Calculated properties

Crystal & Case & Theory & Remark & Result \\
\hline
the reaction IrCl3* + BH2* → IrCl2* + BH2Cl* on Ir(111) & - & harmonic transition-state theory on optB88-vdW//rev-vdW-DF2 & the same calculation in rev-vdW-DF2 missed its lab check on barriers; only an estimate, as no saddle converged; further bonds break past the saddle & 200 °C forward rate constant per site at unit coverages, log10(k/s⁻¹) 8.0; 300 °C forward rate constant per site at unit coverages, log10(k/s⁻¹) 8.9; 400 °C forward rate constant per site at unit coverages, log10(k/s⁻¹) 9.5 \\
MoF$_2$* → MoF* + F* on Mo(110) precovered with 6.2 I/nm² & 1.12 nm² cell & harmonic transition-state theory on optB88-vdW//rev-vdW-DF2 & the same calculation in rev-vdW-DF2 missed its lab check on clean surfaces' barriers; the saddle has no imaginary mode on a rigid slab & 200 °C forward rate constant, log10(k/s⁻¹) 7.9; 300 °C forward rate constant, log10(k/s⁻¹) 8.8; 400 °C forward rate constant, log10(k/s⁻¹) 9.4; log10 of the reverse rate constant in s⁻¹ at 300 °C, per site at unit coverages 7.0 \\
the reaction CCHC* → CHC* + C* on Ru(0001) precovered with 3.9 CN per nm² & 1.02 nm² cell & harmonic transition-state theory on optB88-vdW//rev-vdW-DF2 & the same calculation in rev-vdW-DF2 missed its lab check on clean surfaces' barriers; the layer rearranges into a higher form than its reference, and a lower one may exist & 200 °C forward rate constant, log10(k/s⁻¹) 1.8; 300 °C forward rate constant, log10(k/s⁻¹) 3.9; 400 °C forward rate constant, log10(k/s⁻¹) 5.3 \\
Cl atom transfer from adsorbed AlCl3F to the Al-terminated Al3Ti(110) surface, leaving AlCl2F* & - & harmonic transition-state theory on optB88-vdW//rev-vdW-DF2 & the same calculation in rev-vdW-DF2 missed its lab check on barriers & 200 °C forward rate constant, log10(k/s⁻¹) 12.3; 300 °C forward rate constant, log10(k/s⁻¹) 12.3; 400 °C forward rate constant, log10(k/s⁻¹) 12.3; log10 of the reverse rate constant in s⁻¹ at 300 °C, per site at unit coverages 9.4 \\